Formula; Symmetry; Case; Theory; Remark; Result
Al₃Cu₆EuBa₂; C2/m; -; GGA-PBEsol; -; "spin polarisation of the electronic states near the Fermi level 46.76 %; largest normal-mode wavenumber at the simulation cell's Brillouin-zone center 326.1 1/cm; highest spin magnetic moment among all atomic sites 6.781 Bohr magnetons; ΔH_mix relative to BaCu₂Al (R3̄m) and EuCu₂Al (R3̄m) 17.69 meV per atom"
Pt₃Pd₅Ru; Imm2; -; DFT-LDA; -; spin polarisation of the electronic states near the Fermi level 0.47 %
Ga₂Fe₂S₅; -; point defect Al_Fe in a sheet, 1 out of 8; GGA-PBEsol; not the ground state; "spin polarisation of the electronic states near the Fermi level -15.93 %; net spin magnetic moment per cell 10.37 Bohr magnetons; highest spin magnetic moment among all atomic sites 2.732 Bohr magnetons"
PtNiCu2; I4/mmm; Co substituting for Ni, 1 in 8; BEEF-vdW; doubtful; "spin polarisation of the electronic states near the Fermi level -16.47 %; net spin magnetic moment per cell 3.287 Bohr magnetons"
L12 Pd₃Mn(111) slab; -; 11.1-Å-thick slab; GGA-PBEsol; -; "spin polarisation of the electronic states near the Fermi level -14.79 %; highest spin magnetic moment among all atomic sites 4.096 Bohr magnetons"
Co₇Nb₅Ta; R3m; point defect Sn_Nb (site 5 of 5), doped with 20% tin; r2SCAN meta-GGA; -; "spin polarisation of the electronic states near the Fermi level -23.54 %; highest spin magnetic moment among all atomic sites 1.830 Bohr magnetons"
D019 InNi₃; -; point defect Au_Ni, 1 out of 18; MS1; doubtful; "spin polarisation of the electronic states near the Fermi level -36.49 %; net spin magnetic moment per cell 7.483 Bohr magnetons"
Mn₂LaBSi₂; P4/mmm; point defect C_B, 1 out of 4; HSE06 hybrid DFT; doubtful: the cells may be in different spin or electronic states, so their differences needn't come from the stated change; "spin polarisation of the electronic states near the Fermi level -5.95 %; net spin magnetic moment per cell 21.8 Bohr magnetons; highest spin magnetic moment among all atomic sites 2.931 Bohr magnetons"
MnPt7Ge2; I4/mmm; (100) surface, 3.9 Å film; r2SCAN meta-GGA; -; "spin polarisation of the electronic states near the Fermi level -5.73 %; highest spin magnetic moment among all atomic sites 4.303 Bohr magnetons"
Bi₂SmLi₃; P3̄m1; -; GGA-PBEsol; -; "spin polarisation of the electronic states near the Fermi level 86.34 %; highest spin magnetic moment among all atomic sites 5.571 Bohr magnetons"
Ga₃ZnCo₄(112̄0) slab; R3̄m; 4.0-Å-thick slab; HSE06 hybrid DFT; -; "spin polarisation of the electronic states near the Fermi level 21.06 %; highest spin magnetic moment among all atomic sites 1.981 Bohr magnetons"
IrMnBaAs₂(100) slab; I4̄m2; 3.9-Å-thick slab; HSE06 hybrid DFT; "not the ground state; doubtful"; spin polarisation of the electronic states near the Fermi level -11.06 %
rhombohedral NiLaO₃; -; -; r2SCAN-L; -; spin polarisation of the electronic states near the Fermi level -2.52 %
Cu₃Ni₂Pt(010) slab; Cm; 3.9-Å-thick slab; r2SCAN meta-GGA; doubtful; spin polarisation of the electronic states near the Fermi level -32.89 %
Mn₂BaPAs; I4mm; point defect Ga_Mn, 1 out of 10; r2SCAN+rVV10; -; "spin polarisation of the electronic states near the Fermi level -30.25 %; net spin magnetic moment per cell 40.7 Bohr magnetons; highest spin magnetic moment among all atomic sites 4.161 Bohr magnetons"
Nb3VO8; Pm; -; r2SCAN meta-GGA; -; "spin polarisation of the electronic states near the Fermi level 32.61 %; highest spin magnetic moment among all atomic sites 1.900 Bohr magnetons"
In₆Co₄Ca(001) slab; I4̄2m; 9.5-Å-thick slab; GGA-PBEsol; doubtful; spin polarisation of the electronic states near the Fermi level -37.28 %
Co₃Si; P6₃/mmc; point defect Pd_Si, 1 out of 6; r2SCAN meta-GGA; -; "spin polarisation of the electronic states near the Fermi level -61.64 %; highest spin magnetic moment among all atomic sites 1.704 Bohr magnetons"
Mn₃Cr₂V; P4/mmm; point defect Co_Cr, 1 out of 8; r2SCAN meta-GGA; doubtful; "spin polarisation of the electronic states near the Fermi level 39.83 %; net spin magnetic moment per cell 10.7 Bohr magnetons; highest spin magnetic moment among all atomic sites 3.641 Bohr magnetons"
CrAgTe₂(112̄0) slab; R3̄m; 3.9-Å-thick slab; DFT-LDA; -; "spin polarisation of the electronic states near the Fermi level 100 %; highest spin magnetic moment among all atomic sites 3.579 Bohr magnetons"
ordered Mn₂CoSn₀.₅Si₀.₅; P4̄m2; -; GGA-PBEsol; doubtful: the average over energy may be far from the value at the Fermi level itself, and can even change the other way; spin polarisation of the electronic states near the Fermi level 48.27 %
AuCr4GaS8; F-43m; Cd substituting for Au, 1 in 4; r2SCAN meta-GGA; "not the ground state; doubtful"; spin polarisation of the electronic states near the Fermi level 33.57 %
Heusler Co₂MnSi; Fm3̄m; point defect Ta_Co, 1 out of 16; r2SCAN meta-GGA; doubtful: the average over energy may be far from the value at the Fermi level itself, and can even change the other way; spin polarisation of the electronic states near the Fermi level 27.42 %
MnHf₂O₃; P6̄2c; -; SOGGA11; doubtful; spin polarisation of the electronic states near the Fermi level 49.18 %